Computed values

MS2 gives Ba2 S1 Te1 [R-3m, rhombohedral] a calculated band gap of 1.85 eV.